Simulation summary

| Crystal | Space group | Case | Theory | Result |
|---|---|---|---|---|
| YGa₂AlN₄ | Pm | (001) in-plane biaxial strain of -1.6% | HSE06@PBE | theoretical direct band gap 3.014 eV |
| Pt | Fm3̄m | - | r2SCAN meta-GGA | DOS within ~0.2 eV of EF 1.687 states/eV per atom; ⟨vF⟩ 4.481 10⁵ m/s |
| RuCo₂PtSi₈ | P4/mmm | - | MACE-MPA-0 (machine-learned potential) | elastic stiffness constant C44 59.66 GPa; VRH Poisson's ratio 0.402; vL (polycrystal) 5.835 km s⁻¹; transverse elastic wave velocity in the polycrystal 2.362 km s⁻¹; ΘD (elastic) 328.6 K |
| TaMo₃S₈ | P6̄m2 | (0001) in-plane biaxial strain of +1.5% | PBE+D3(BJ) | DOS within ~0.4 eV of EF 0.176 states/eV per atom; strain energy 6.353 meV/atom; half-trace of the in-plane stress tensor (compression negative) 3.972 GPa |